Computed values

the C54 TiSi2(001) / 7 atomic planes of N-terminated rock-salt TiN(111) / bcc Mo(110) junction, listed from the bottom up, matched at 7:18:20 surface cells, strained by up to 3.1%, each crystal's close-packed rows turned from the last one's by 15° then 0°, with a the shortest axis and c the longest; PBEsol + Landauer transport (remark: the same calculation in r2SCAN missed its lab check on sharp joins of pure metals; an idealized interface; may not be converged; a lower structure may exist); ASR (area-specific resistance): 3.77 fΩ m²; mode-averaged reflection probability of electrons injected from the bottom TiSi₂ electrode: 62.7 %; electron reflection coefficient R (mean), top Mo side incidence: 84.0 %; ballistic Landauer conductance per unit area: 0.1944 ×10¹⁵ S/m²
(505̄2)[12̄10] STGB in hcp Ru; LAK + Landauer transport (remark: the same calculation in r2SCAN missed its lab check); ASR (area-specific resistance): 0.766 fΩ m²; average probability of electron reflection: 53.1 %; ballistic Landauer conductance per unit area: 0.6932 ×10¹⁵ S/m²
antiphase boundary on (1 0 0) with displacement vector 1/3[0 0 1] in C11b MoSi2; PBEsol + Landauer transport (remark: the same calculation in r2SCAN missed its lab check on pure metals' clean boundaries; sensitive to the cell, as the crystal has few channels); ASR (area-specific resistance): 9.25 fΩ m²; average probability of electron reflection: 51.8 %; ballistic Landauer conductance per unit area: 0.05604 ×10¹⁵ S/m²
fcc Rh(111) – a-TiN – fcc Rh(111) junction, a-TiN melt-quenched and about 15 Å thick, mean of 3 small samples, listed from the bottom up, close-packed rows parallel, the two leads aligned; r²SCAN + Landauer transport (remark: this method missed its lab check on sharp joins of pure metals; a learned potential made the glass; the film is partly ordered; it has moments that may be an artifact); ASR (area-specific resistance): 6.68 fΩ m²
Σ19 (532)[-111] symmetric tilt grain boundary in CsCl-type IrAl; r²SCAN + Landauer transport (remark: this method missed its lab check on pure metals' clean boundaries; may not be converged); ASR (area-specific resistance): 6.48 fΩ m²; average probability of electron reflection: 66.8 %; ballistic Landauer conductance per unit area: 0.1032 ×10¹⁵ S/m²
Σ3 [11̄0] (557̄)/(1̄1̄3) asymmetric tilt boundary in fcc gold; LAK + Landauer transport (remark: the same calculation in r2SCAN missed its lab check; a lower structure may exist; may depend on the cell's size); ASR (area-specific resistance): 0.225 fΩ m²; mean probability of electron backscattering into the (557̄) grain for incidence from that grain: 15.1 %; mean probability of electron backscattering into the (1̄1̄3) grain for incidence from that grain: 17.4 %; ballistic Landauer conductance per unit area: 0.7241 ×10¹⁵ S/m²
Σ67 (972)[-111] symmetric tilt grain boundary in bcc Mo; r²SCAN + Landauer transport (remark: this method missed its lab check; may not be converged); ASR (area-specific resistance): 0.768 fΩ m²; average probability of electron reflection: 47.5 %; ballistic Landauer conductance per unit area: 0.6185 ×10¹⁵ S/m²
CsCl-type RhAl(110) / about 10 Å of melt-quenched TiN / CsCl-type RhAl(110) junction, lowest total energy among 3 small samples, stack order bottom → top, close-packed rows aligned parallel; PBEsol + Landauer transport (remark: the same calculation in r2SCAN missed its lab check on sharp joins of pure metals; a learned potential made the glass); ASR (area-specific resistance): 9.65 fΩ m²; average probability of electron reflection: 80.4 %; ballistic Landauer conductance per unit area: 0.08327 ×10¹⁵ S/m²
Σ21 (4-21)[11-2] symmetric tilt grain boundary in L12 Al3Sc; LAK + Landauer transport (remark: the same calculation in r2SCAN missed its lab check on pure metals' clean boundaries); ASR (area-specific resistance): 1.60 fΩ m²; average probability of electron reflection: 47.6 %; ballistic Landauer conductance per unit area: 0.2982 ×10¹⁵ S/m²
asymmetric Σ3 [11̄0] tilt boundary of a (110)/(114) bicrystal of bcc Ta; r²SCAN + Landauer transport (remark: this method missed its lab check; may depend on the cell's size); ASR (area-specific resistance): 1.23 fΩ m²; mean probability of electron backscattering into the (110) grain for incidence from that grain: 67.6 %; mean probability of electron backscattering into the (114) grain for incidence from that grain: 68.5 %; ballistic Landauer conductance per unit area: 0.5535 ×10¹⁵ S/m²
the Σ17 (223)[1-10] symmetric tilt grain boundary in rock-salt HfN; PBEsol + SOC + Landauer transport (remark: the same calculation in r2SCAN missed its lab check on pure metals' clean boundaries; a lower structure may exist); ASR (area-specific resistance): 2.93 fΩ m²; average probability of electron reflection: 77.2 %; ballistic Landauer conductance per unit area: 0.2639 ×10¹⁵ S/m²
the bcc Mo(110) / MnP-type NiSi(010) junction, listed from the bottom up, matched at 12:3 surface cells, strained by up to 1%, each crystal's close-packed rows turned from the last one's by 22°; r²SCAN + Landauer transport (remark: this method missed its lab check on sharp joins of pure metals; an idealized interface); ASR (area-specific resistance): 1.94 fΩ m²; average reflection probability R for electrons incident from the lower Mo side: 73.4 %; mean interface reflection probability for electrons from the upper NiSi: 44.8 %; ballistic Landauer conductance per unit area: 0.3043 ×10¹⁵ S/m²